R-3m PdCoO2(01-12) on Pm-3m TiRe(110) by r²SCAN+rVV10 -> work of separation 3.81 J/m², shortest distance across 1.98 Å, contact potential 0.21 eV
Ta2O5(100) (C2/c)/AlInN2(010) (Pmc21) [wurtzite (10-10)] stack by r²SCAN+rVV10 -> work of separation 1.28 J/m², shortest distance across 2.12 Å, interface dipole 1.29 eV
Bi(0001)/N-terminated TaN(10−12) (tungsten carbide structure) interface by r²SCAN+rVV10 -> work of separation 0.59 J/m², work of adhesion (at most twice the metal's surface energy) 0.59 J/m², contact angle 26 degrees, spacing 2.21 Å
Os(0001)/Al2SiO5(101) (andalusite type) interface by r²SCAN+rVV10 (remark: this method failed a lab check: a work of adhesion's change between two substrates) -> work of separation 1.02 J/m², work of adhesion (at most twice the metal's surface energy) 1.02 J/m², contact angle 136 degrees
PtP2(110) (Pa-3)/WS2(0001) (P63/mmc) stack by r²SCAN+rVV10 -> work of separation 0.31 J/m², shortest distance across 2.92 Å, interface dipole 0.08 eV
Pd2Si(10-10) (P-62m)/TiSi(001) (Pnma) stack by r²SCAN+rVV10 -> work of separation 3.52 J/m², shortest distance across 2.36 Å, contact potential 0.65 eV
P63/mmc Ta2AlC(0001) on F-43m SiC(111)B by r²SCAN+rVV10 (remark: this method failed a lab check: work of separation) -> work of separation 5.60 J/m²
ZrS2(0001) (P-3m1)/Se(10-10) (P3121) stack by r²SCAN+rVV10 -> work of separation 0.25 J/m², shortest distance across 3.37 Å, interface dipole 0.18 eV
Cu(110) (Fm-3m)/Bi2Se3(0001) (R-3m) stack by r²SCAN+rVV10 (remark: this method failed a lab check: work of separation) -> work of separation 1.14 J/m²
stack of two SnSeS monolayers by r²SCAN+rVV10 (remark: this method failed a lab check: work of separation) -> work of separation 0.253 J/m²
AgCu2PS4(010) (Pmn21)/GdTaO4(11-1) (P2/c) stack by r²SCAN+rVV10 -> work of separation 0.57 J/m², shortest distance across 2.10 Å, interface dipole 0.40 eV
AlGa3N4(010) (Cm) [wurtzite (11-20)]/InGaN2(010) (Pmc21) [wurtzite (10-10)] stack by r²SCAN+rVV10 -> work of separation 2.03 J/m², shortest distance across 1.55 Å, interface dipole -0.39 eV
Pt3Ge2(100) (Pnma)/YZn(110) (Pm-3m) stack by r²SCAN+rVV10 -> work of separation 3.61 J/m², shortest distance across 2.48 Å, contact potential 1.30 eV
MgAg(110) (Pm-3m)/CuAl2(101) (I4/mcm) stack by r²SCAN+rVV10 -> work of separation 2.06 J/m², shortest distance across 2.51 Å, contact potential -0.49 eV
InSe(0001) (P63/mmc)/Pb3O4(110) (Pbam) stack by r²SCAN+rVV10 -> work of separation 0.25 J/m², shortest distance across 3.13 Å, interface dipole 0.07 eV
PtSi(011) (Pnma)/PtF4(110) (Fdd2) stack by r²SCAN+rVV10 (remark: this method failed a lab check: work of separation) -> work of separation 3.02 J/m²
YSi2(10-10) (P6/mmm)/Bi2O2Se(103) (I4/mmm) stack by r²SCAN+rVV10 (remark: this method failed a lab check: work of separation) -> work of separation 1.21 J/m²
Au(001)/HfN(001) (rock salt type) interface by r²SCAN+rVV10 -> work of separation 2.84 J/m², work of adhesion (at most twice the metal's surface energy) 2.79 J/m², spacing 2.31 Å
InSe(0001) (R3m)/TlBiTe2(0001) (R-3m) stack by r²SCAN+rVV10 -> work of separation 0.18 J/m², shortest distance across 3.25 Å, interface dipole 0.10 eV
C2/c Y2MoO6(010) on R-3c Ga2O3(01-12) by r²SCAN+rVV10 -> work of separation 2.16 J/m², shortest distance across 1.83 Å, interface dipole 0.41 eV
Al3Sc(111)/CaF2(111) (fluorite type) interface by r²SCAN+rVV10 (remark: this method failed a lab check: a work of adhesion's change between two substrates) -> work of separation 0.45 J/m², work of adhesion (at most twice the metal's surface energy) 0.45 J/m², contact angle 135 degrees
Mg(10-10) (P63/mmc)/ZrNi3(10-11) (P63/mmc) stack by r²SCAN+rVV10 -> work of separation 3.39 J/m², shortest distance across 2.44 Å, contact potential -1.02 eV
Fm-3m NaI(100) on R-3 Y6WO12(11-20) by r²SCAN+rVV10 -> work of separation 0.69 J/m², shortest distance across 2.30 Å, interface dipole 1.48 eV
Ta2C(01-11) (P-3m1)/MgO(100) (Fm-3m) stack by r²SCAN+rVV10 (remark: this method failed a lab check: work of separation) -> work of separation 1.24 J/m²